We ran HSE03 on the (001) surface of AlNbO4 (P2/c) (4.9 Å film) and found that its ionization energy is 7.73 eV.
We ran r2SCAN on the (101) tetragonal CaWO4 surface (I4_1/a, #88) (slab thickness = 4.7 Å) and found that its ionization energy is 7.57 eV.
When the (100) orthorhombic Al3B2As5 surface (Imm2, #44) (slab thickness = 5.6 Å) is calculated with r2SCAN, the ionization energy is 5.41 eV.
When an ultrathin sheet of CdMn2Br6 is calculated with PBEsol, the ionization energy is 5.95 eV.
When the (11-20) surface of InAlAs2 (P3m1) (8.3 Å film) is calculated with HLE16, the ionization energy is 6.49 eV.
We ran r2SCAN on the (001) surface of NiV2O6 (C2/c) (10.6 Å film) and found that its ionization energy is 7.93 eV.
We ran LDA on the (11-20) trigonal ordered Cd0.5Hg0.5S0.5Se0.5 surface (P3m1, #156) (slab thickness = 6.4 Å) and found that its ionization energy is 5.80 eV.
When the (010) orthorhombic BiInSe3 surface (Pnma, #62) (slab thickness = 8.2 Å) is calculated with HSE12s (remark: doubtful: the step to a band edge, which was taken from another method's bands, may not hold here), the ionization energy is 6.44 eV.
We ran r2SCAN on the (001) surface of AgBS2 (C2/c) (11.6 Å film) and found that its ionization energy is 6.14 eV.
When the (001) monoclinic CsMoO3 surface (P2_1/m, #11) (slab thickness = 14.2 Å) is calculated with TASK, the ionization energy is 2.86 eV.
We ran HSE06 on the (100) tetragonal Be3ZnO4 surface (I-42m, #121) (slab thickness = 10.0 Å) and found that its ionization energy is 7.61 eV.
We ran r2SCAN on the (11-20) surface of InAsF6 (R-3) (7.6 Å film) and found that its ionization energy is 7.95 eV.
We ran HSE06 on the (110) orthorhombic MgCd2Te3 surface (Cmc2_1, #36) (slab thickness = 9.0 Å) and found that its ionization energy is 6.10 eV.
When the (100) surface of CaMnOS (Cmc21) (9.4 Å film) is calculated with PBEsol (remark: not the ground state), the ionization energy is 3.44 eV.
When a neutral Cl vacancy in a sheet of CaPb2O2Cl2 (35-atom cell) is calculated with HSE06 (remark: doubtful), the ionization energy is 4.04 eV.
We ran HSE06 on the (100) surface of AgCd2GaO4 (I-42m) (7.7 Å film) and found that its ionization energy is 7.65 eV.